DFT results

crystal  symmetry  case  functional  result
Pb2WO5  C2/m  -  Boltzmann equation in r2SCAN  mean relative phonon linewidth at 300 K (r2SCAN) 20.8 %
Tm5Pt2Te2  Cmcm  temperature: 300  Boltzmann equation in r2SCAN  mean relative phonon linewidth at 300 K (r2SCAN) 1.9 %; Wigner coherence term as a fraction of the total lattice thermal conductivity at 300 K (r2SCAN, Boltzmann transport) 12.24 %
Ag₂FeSnTe₄  I4̄2m, no. 121  -  Boltzmann equation in r2SCAN  mean relative phonon linewidth at 300 K (r2SCAN) 3.3 %
La2SnTe  I41/amd  temperature: 300  Boltzmann equation in r2SCAN  mean relative phonon linewidth at 300 K (r2SCAN) 0.4 %; Wigner coherence term as a fraction of the total lattice thermal conductivity at 300 K (r2SCAN, Boltzmann transport) 2.37 %